DFT-r2SCAN run on PdPuOTe2 in P4/nmm finished: electrons per atom (filled shells, O 2p) = 4.7, band centre from the Fermi level (filled shells, O 2p) = -4.88 eV, electrons per atom (filled shells, Te 5s) = 1.7, band centre from the Fermi level (filled shells, Te 5s) = -11.34 eV, electrons per atom (filled shells, Te 5p) = 4.2, band centre from the Fermi level (filled shells, Te 5p) = -2.89 eV
DFT-r2SCAN run on NbMo7 in P4/mmm, no. 123 finished: states at the Fermi level per eV per atom of its element (Nb 4d) = 0.31, states at the Fermi level per eV per atom of its element (Mo 4d) = 0.38